With LAK with a full core hole on r2SCAN geometries, we obtain for an O atom (neighbours Ga at 1.83 Å (which has 4 O), Zn at 1.91 Å (3 O), In at 2.14 Å (6 O)) in a-InGaZnO4 (low density, 5.24 g/cc) (sample 3, generated by quenching, no defect introduced, smeared by 1 eV, energy axis anchored to the peak position measured for ZnO) (remark: not checked against measurements; a learned potential made the glass) a peak absorption cross section at the oxygen K edge (1st peak out of 3) of 1.07 Mb, an O K-edge XANES peak height (absolute cross section, 2nd of 3 peaks) of 0.71 Mb and an O K-edge NEXAFS cross section at the 3rd of 3 maxima of 0.44 Mb.